DFT results

formula  space group  theory  main component V_zz of the EFG tensor at Au [×10²¹ V/m²]  η of the EFG at Au  absolute value of eQV_zz/h at the gold nucleus [MHz]  highest NQR transition frequency for Au [MHz]
CaBiAuSe3  P21/m  r²SCAN+rVV10  32.1  0.25  424  214